Computed values

| formula | symmetry | system | theory | remark | result | experiment |
|---|---|---|---|---|---|---|
| WLaB₄ | Cmmm, #65 | - | PET-OMat-S (machine-learned potential) | - | K_0 196 GPa | - |
| TaLi₇O₆ | R3, #146 | Li-site Mn (Mn(Li)) (site 1 of 3), substitution level 1/14 | r2SCAN meta-GGA | - | total spin magnetic moment of the cell 4 μ_B; maximum spin magnetic moment on a single atom 4.238 μ_B | - |
| CuGe | P63/mmc | (10-10) surface, 13.1 Å film | HSEsol+SOC | - | computed energy gap 0.0 eV | - |
| Pt₂La₃Ca | Pmc2₁, #26 | - | r2SCAN meta-GGA | - | electronic density of states near the Fermi level (within about 0.4 eV) 0.926 states/eV per atom; isotropic shear modulus μ (Hill approximation) 15.57 GPa; Young's modulus (Voigt–Reuss–Hill average) 42.39 GPa; Poisson's ratio (Hill) 0.361; polycrystalline P-wave velocity 2.956 km/s; shear sound speed (polycrystalline) 1.378 km/s | - |
| CuAg₆Au₅ | Immm, #71 | - | PET-OMat-S (machine-learned potential) | - | K_0 108 GPa | - |
| WAs2 | C2/m | - | HSE03 | - | electronic density of states near the Fermi level (within about 0.4 eV) 0.325 states/eV per atom | - |
| magnesium selenide | P4₂/mnm, #136 | Se-site As (As(Se)), substitution level 1/16 | HSE06 hybrid DFT | - | computed widest band gap in the vicinity of the Fermi level 1.601 eV; computed HOMO-LUMO gap 1.499 eV; total spin magnetic moment of the cell 1 μ_B; maximum spin magnetic moment on a single atom 0.451 μ_B | undoped MgSe (zinc blende, F-43m): band gap = 4.05 eV (300 K) |
| Pt₂Co | P6̄2m, #189 | - | HSE06 hybrid DFT | doubtful: the run may have ended in a false, metastable or unconverged electronic or spin state | magnetic moment 1.0 Bohr magnetons per atom | - |
| Li3MgO | R-3m | - | HSE06 hybrid DFT | - | V/N 14 Å3/atom | - |
| Zr2WGe2 | P4/mbm | - | r2SCAN meta-GGA | - | electronic density of states near the Fermi level (within about 0.2 eV) 0.280 states/eV per atom | - |
| MoRuAl4 | Cmmm | (100) surface, 6.8 Å film | PET-OMat-S (machine-learned potential) | - | surface energy per unit area 1.6 J m⁻² | - |
| In₃BiSe₆ | P2₁/m, #11 | In-site Pb (Pb(In)) (site 2 of 3), substitution level 1/12 | r2SCAN+rVV10 | doubtful | total spin magnetic moment of the cell 0.333 μ_B; maximum spin magnetic moment on a single atom 0.053 μ_B | - |
| Pd₂TeSe₆(112̄0) surface | P3̄1m, #162 | 13.4 Å thick film | DFT (PBEsol) | - | conduction band minimum below the vacuum level 4.9 eV | - |
| Sn₃In₃Au₃Pd(112̄0) surface | P3m1, #156 | 6.7 Å thick film | HSE06 hybrid DFT | - | electronic density of states near the Fermi level (within about 0.2 eV) 0.426 states/eV per atom | - |
| CoSrGe₂ | R3̄m, #166 | neutral Ge-site vacancy (V(Ge)), calculated in a cell of 32 atoms | DFT (PBEsol) | - | electronic density of states near the Fermi level (within about 0.4 eV) 0.758 states/eV per atom; near-E_F spin polarization -13.07 %; maximum spin magnetic moment on a single atom 0.537 μ_B | - |
| Ir₂LaGeP | Cmme, #67 | Ge-site Pb (Pb(Ge)), substitution level 1/6 | HSE06 hybrid DFT | - | electronic density of states near the Fermi level (within about 0.4 eV) 0.374 states/eV per atom | - |